First-principles data

| Crystal | Symmetry | Case | Method | Remark | Result |
|---|---|---|---|---|---|
| trimolybdenum silicide (Mo3Si) | #223 | Cr3Si prototype, [110] tensile loading, all other stresses zero | r2SCAN | past the first instability in r2SCAN | effective elastic modulus of the slowest sound wave at tensile strain ε = 20% 22.0 GPa |
| zirconium carbide (ZrC) | #225 | under uniaxial tension along [100], all other stress components relaxed | r2SCAN | past the first instability in r2SCAN | effective elastic modulus of the slowest sound wave at tensile strain ε = 10% 86.5 GPa; effective elastic modulus of the slowest sound wave at tensile strain ε = 15% 42.6 GPa |
| CdTe | F-43m | in shear on (110) along [1-10], other stresses relaxed | r2SCAN | - | minimum acoustic wave modulus ρv_min² (35% shear strain) 3.2 GPa; minimum acoustic wave modulus ρv_min² (45.5% shear strain) 3.9 GPa |
| MoS2 | P63/mmc | 2H polytype, in shear on (0001) along [2-1-10], other stresses relaxed | r²SCAN+rVV10 | - | minimum acoustic wave modulus ρv_min² (6.1% shear strain) 2.1 GPa |
| tungsten disulfide (WS2) | #194 | 2H, (0001)[2-1-10] shear, all other stress components relaxed | r²SCAN+rVV10 | - | minimum acoustic wave modulus ρv_min² (6.1% shear strain) 2.6 GPa |
| Ti2AlN | P63/mmc | MAX-phase structure, in tension along [2-1-10], other stresses relaxed | r2SCAN | - | effective elastic modulus of the slowest sound wave at tensile strain ε = 15% 56.0 GPa; effective elastic modulus of the slowest sound wave at tensile strain ε = 17.5% 32.6 GPa |
| pentatitanium trisilicide (Ti5Si3) | #193 | Mn5Si3 prototype, [10-10] tensile loading, all other stresses zero | r2SCAN | - | effective elastic modulus of the slowest sound wave at tensile strain ε = 15% 52.3 GPa; effective elastic modulus of the slowest sound wave at tensile strain ε = 17.5% 42.4 GPa |
| CoAl | Pm-3m | in shear on (110) along [1-11], other stresses relaxed | r2SCAN | run without spin, though a magnetic state lies lower at the highest stress | minimum acoustic wave modulus ρv_min² (21% shear strain) 17.4 GPa |
| BAs | F-43m | in shear on (001) along [110], other stresses relaxed | r2SCAN | - | minimum acoustic wave modulus ρv_min² (24.5% shear strain) 20.9 GPa |
| niobium trialuminide (NbAl3) | #139 | D0₂₂, uniaxial deformation normal to (110) with the transverse lattice clamped | r2SCAN | - | effective elastic modulus of the slowest sound wave at tensile strain ε = 18% 25.6 GPa |
| RuO2 | P42/mnm | rutile-type structure, in shear on (110) along [001], other stresses relaxed | r2SCAN | run without spin, though a magnetic state lies lower at the highest stress | minimum acoustic wave modulus ρv_min² (17.5% shear strain) 33.7 GPa; minimum acoustic wave modulus ρv_min² (24.5% shear strain) 35.5 GPa |
| chromium disilicide (CrSi2) | #180 | C40 crystal, stretched in the [10-10] direction, cell otherwise free to relax | r2SCAN | - | effective elastic modulus of the slowest sound wave at tensile strain ε = 12.5% 35.0 GPa |
| aluminum arsenide (AlAs) | #216 | isotropic in-plane tensile strain, (100) orientation, out-of-plane lattice spacing optimized | r2SCAN | - | stiffness of the softest long-wavelength acoustic mode at 20% biaxial strain 7.4 GPa |
| zirconium trialuminide (ZrAl3) | #139 | D0₂₃, sheared on (010) toward [100] under pure shear stress, all other stresses relaxed | r2SCAN | - | minimum acoustic wave modulus ρv_min² (24.5% shear strain) 10.3 GPa |